Calculated properties

r²SCAN gives the (100) surface of CaPdF4 (space group I4/mcm) (ending in 2 F over CaPd) a surface energy γ of 0.48 J m⁻². HSE06 predicts that Hf migration by the interstitial mechanism in ZnO (space group P63mc) (wurtzite, charge +4) has a (0 0 1) in-plane migration barrier of 1.94 eV.